Crystal & Space group & System & Method & Valence band maximum below the vacuum level [eV] \\
\hline
scandium sesquioxide(0001) slab & R$\bar{3}$c & Sc-terminated, with 3 O beneath, from the bulk band edges & r2SCAN & 4.89 \\
Ir3Si7 & Im-3m & (211) surface, ending in 2 Si over Ir3Si3, from the bulk band edges & r2SCAN & 4.63 \\
double perovskite Ca$_{2}$ScSbO$_{6}$(001) slab & - & terminated by 2 O, with ScSb beneath, from the bulk band edges & HSE06 & 7.27 \\
SnGeO4 & Cmmm & (010) surface, ending in O over SnGeO2, from the bulk band edges & HSE06 & 9.00 \\
CuAlSeS(110) slab & I2$_{1}$2$_{1}$2$_{1}$ & CuAlS$_{2}$-terminated, with CuAlSe$_{2}$ beneath, from the bulk band edges & HSE06 & 6.17 \\
Ba$_{3}$SrO$_{4}$ (barium strontium oxide) & Cmmm & (130) slab, terminated by half a layer of Ba, with O beneath, from the bulk band edges & r2SCAN & 2.56 \\
Ba$_{3}$Sb$_{2}$O$_{6}$(011) slab & P$\bar{1}$ & Sb-terminated, with Ba beneath, from the bulk band edges & r2SCAN & 4.31 \\
Cu$_{2}$Al$_{2}$TeSe$_{3}$(110) slab & C2 & Te-terminated, with Al beneath, from the bulk band edges & HSE06 & 5.78 \\
AlVW$_{2}$O$_{8}$ (aluminum vanadium tungsten oxide) & P2/c & (111) slab, terminated by 2 O, with 2 O and 2 O beneath, from the bulk band edges & r2SCAN+U & 5.43 \\
ZnFeIrO$_{6}$ (zinc iron iridium oxide) & P$\bar{3}$1c & (0001) slab, terminated by 3 O, with FeIr beneath, from the bulk band edges & r2SCAN & 8.08 \\
SiSeS(100) slab & P2$_{1}$/c & Se-terminated, with S beneath, from the bulk band edges & HSE06 & 6.77 \\
Mg5SeS4 & I4/mmm & (112) surface, ending in MgS over MgS, MgS and MgS, from the bulk band edges & r2SCAN & 5.57 \\
ferric orthophosphate-II(010) slab & - & terminated by half a layer of Fe, with 2 O beneath, from the bulk band edges & HSE06 & 9.92 \\
ScAlCO(0001) slab & R$\bar{3}$m & terminated by half a layer of Sc, with O beneath, from the bulk band edges & r2SCAN & 2.53 \\
CrGeSbO$_{6}$(100) slab & P4$_{2}$nm & terminated by 3 O, with CrGeSb beneath, from the bulk band edges & HSE06 & 8.98 \\
strontium copper borate(001) slab & I4/mcm & terminated by half a layer of Sr, with Cu$_{2}$B$_{2}$O$_{6}$ beneath, from the bulk band edges & r2SCAN & 3.16 \\